Calculations on an ordered monolayer of the alkyne C10H18 (R-C≡CH → RCC* + ½ H2, R = octyl) on bare Mo(110) (4.77 molecules per nm², 1 per cell) with BEEF-vdW on rev-vdW-DF2 geometries (remark: not checked against measurements) yield a reaction energy per molecule (from the uncoated surface and the gas, negative if favourable) of -3.35 eV and a work function of the uncoated surface of 4.79 eV. With r2SCAN+rVV10//rev-vdW-DF2, we obtain for SiH2Cl_ad → SiH2_ad + Cl_ad on δ-Ni2Si (100) (Ni-terminated, axes b < a < c) (remark: the same calculation in rev-vdW-DF2 missed its lab check) an activation barrier from the adsorbed reactant of 0.47 eV.